First-principles data

## Janus monolayer PbSnSe2 of SnS type with Sn–Se in the top sublayer and Pb–Se in the bottom sublayer, relaxed from a polar start
HSE06 on r2SCAN+rVV10 geometries results
remark: not checked against measurements
2D in-plane polarisation: 184 pC/m
step in the planar-averaged electrostatic potential, upper vacuum minus lower: -0.636 V
cation effective charge over the full polar displacement: 4.9 e

## an SnS-type monolayer of SiGeSeTe (Si and Te above, Ge and Se below), relaxed from a polar start
r2SCAN results
remark: not checked against measurements; the polarization's branch is taken from another method; another form is lower than the polar one
2D in-plane polarisation: 479 pC/m
cation effective charge over the full polar displacement: 5.5 e